Simulation summary

Task: estimate the LAK + Landauer transport result for Zn at the (10-13)[1-210] symmetric tilt boundary in hexagonal close-packed Ru (substituting for Ru, 1.5 solute atoms per nm²) (remark: the same calculation in r2SCAN missed its lab check on pure metals' clean boundaries; may not be converged).
Answer: solute-induced increase in specific grain boundary resistance 0.079 fΩ m², area-normalized resistance 0.398 fΩ m², average reflection probability R 41.4 % and specific Landauer conductance (per unit area) 1.040 ×10¹⁵ S/m²

Q: What does LAK + Landauer transport give for Ru at the Σ3 (112)[1-10] coherent twin boundary in bcc Mo (substituting for Mo, 1.37 solute atoms per nm²) (remark: the same calculation in r2SCAN missed its lab check on pure metals' clean boundaries; may not be converged)?
A: The solute-induced increase in specific grain boundary resistance is 0.003 fΩ m², the area-normalized resistance is 0.679 fΩ m², the average reflection probability R is 43.9 % and the specific Landauer conductance (per unit area) is 0.6467 ×10¹⁵ S/m².

Task: estimate the LAK + Landauer transport result for Cl at the Σ3 (112)[1-10] symmetric tilt grain boundary in fcc Cu (substituting for Cu, 1.6 solute atoms per nm²) (remark: the same calculation in r2SCAN missed its lab check on pure metals' clean boundaries; may not be converged).
Answer: solute-induced increase in specific grain boundary resistance 0.258 fΩ m², area-normalized resistance 0.367 fΩ m², average reflection probability R 29.2 % and specific Landauer conductance (per unit area) 0.7959 ×10¹⁵ S/m²

Task: estimate the LAK + Landauer transport result for the fcc Rh Σ3(112)[1-10] symmetric tilt GB with B solute (interstitial, 1.41 solute atoms per nm²) (remark: the same calculation in r2SCAN missed its lab check on pure metals' clean boundaries; may not be converged).
Answer: solute-induced increase in specific grain boundary resistance -0.001 fΩ m², area-normalized resistance 0.346 fΩ m², average reflection probability R 44.7 % and specific Landauer conductance (per unit area) 1.291 ×10¹⁵ S/m²

Q: What does PBEsol + Landauer transport give for Cu substituting for Al at the Σ3 (112)[1-10] symmetric tilt grain boundary in CsCl-type NiAl (4.98 solute atoms per nm²) (remark: the same calculation in r2SCAN missed its lab check on pure metals' clean boundaries; may not be converged)?
A: The solute-induced increase in specific grain boundary resistance is 0.119 fΩ m², the area-normalized resistance is 0.399 fΩ m², the average reflection probability R is 29.5 % and the specific Landauer conductance (per unit area) is 0.7398 ×10¹⁵ S/m².

Q: What does LAK + Landauer transport give for O (interstitial) at a grain boundary in RuAl (CsCl prototype, symmetric tilt, Σ5 (210)[001]) (0.84 solute atoms per nm²) (remark: the same calculation in r2SCAN missed its lab check on pure metals' clean boundaries; may not be converged)?
A: The solute-induced increase in specific grain boundary resistance is -0.010 fΩ m², the area-normalized resistance is 1.94 fΩ m², the average reflection probability R is 72.1 % and the specific Landauer conductance (per unit area) is 0.3711 ×10¹⁵ S/m².